First-principles data

Formula; Space group; System; Theory; Remark; Result
tetragonal AlAgMg2Te4; I-42m, tetragonal; -; vdW-DF-cx; -; "shear modulus (Hill average) 12.25 GPa; Young's modulus (Hill average) 33.49 GPa; elastic constant C11 53.09 GPa; elastic constant C12 38.50 GPa; elastic constant C13 36.22 GPa"
tetragonal ordered Cd0.25Zn0.5Hg0.25Te; I-4, tetragonal; -; PET-MAD-S 1.6 (machine-learned potential); -; "elastic constant C44 24.35 GPa; Poisson's ratio (Hill average) 0.318; longitudinal speed of sound in a polycrystal 3.259 km/s; transverse speed of sound in a polycrystal 1.684 km/s; elastic Debye temperature 177.3 K"
rhombohedral TlAgO2; R-3m, rhombohedral; +3.6% biaxial strain in the (11-20) plane; PBEsol; -; volume 16.7 Å³ per atom
Mg3Al2S6; R3; -; PET-OMAD-S (machine-learned potential); -; bulk modulus 38 GPa
tetragonal Pd5PtAs; P4/mmm, tetragonal; +1.5% biaxial strain in the (001) plane; PBEsol; -; "density of states within about 0.2 eV of the Fermi level 0.727 states/eV per atom; energy relative to the unstrained cell 4.547 meV/atom; mean in-plane stress, positive in tension 3.109 GPa"
CdI2-type NiO2; -; +1.5% uniaxial strain along [0001]; optB86b-vdW; doubtful: it relaxed to a cell whose proportions differ from the given one's by over 8%; "hole mass (harmonic mean over directions) 3.418 m_e; energy relative to the unstrained cell 0.019 meV/atom; uniaxial stress, positive in tension 0.541 GPa"
rhombohedral Cr2VRu2N5; R3m, rhombohedral; -; mBEEF; doubtful; net magnetic moment 0.57 μB per atom
ThCuSbO; P4/nmm; -; HSE06; -; calculated band gap 0.00 eV